Simulation summary

Within rev-vdW-DF2, dissociation of adsorbed Al(CH2CHCH2) into Al* and CH2CHCH2* on Al/Ni-terminated NiAl(110) (remark: the saddle has no imaginary mode on a rigid slab) is found to have a stretched Al-C bond length in the TS geometry (bond breaking) of 3.17 angstrom, a net Bader charge of the adsorbate at the transition state of -0.09 e and a zero-point vibrational energy correction to the forward reaction barrier of -0.05 eV.

the reaction Al(CH3)2Cl* → Al(CH3)Cl* + CH3* on Al-terminated θ-CuAl2(001) precovered with 21.9 Cu per nm² (1.46 nm² cell) was studied in rev-vdW-DF2 (remark: the layer has a lower arrangement that the search missed; the barrier may be too high, as the path starts above the reactants' lowest state; the surface itself rearranges; counts from the reactant's rearranged layer; the top may be too high, as its layer is in a higher form than the reactant's; the layer is metastable), where its stretched Al-C bond length in the TS geometry (bond breaking) equals 2.46 angstrom, its magnitude of the imaginary vibrational wavenumber at the saddle point, slab kept rigid equals 106 cm⁻¹, its net Bader charge of the adsorbate at the transition state equals 0.17 e and its zero-point vibrational energy correction to the forward reaction barrier equals -0.02 eV.

Within rev-vdW-DF2, the dissociation step *Al(C2H5)Cl2 → *AlCl2 + *C2H5 on the (110) facet of CoAl terminated by both Al and Co is found to have a stretched Al-C bond length in the TS geometry (bond breaking) of 2.43 angstrom, a magnitude of the imaginary vibrational wavenumber at the saddle point, slab kept rigid of 175 cm⁻¹, a net Bader charge of the adsorbate at the transition state of -0.22 e and a zero-point vibrational energy correction to the forward reaction barrier of -0.07 eV.